DFT results

Compound	Space group	System	Theory	Remark	Migration barrier for diffusion within the (010) plane (without zero-point energy) [eV]	Migration barrier for diffusion within the (010) plane (with zero-point energy from r2SCAN) [eV]
ZrSi₂	Cmcm	diffusion of interstitial C	PBEsol on rescaled r2SCAN geometries	not checked against measurements; the barrier within one plane is at rougher settings; one hop wasn't confirmed by a DFT saddle, so a barrier may be higher	1.20	1.16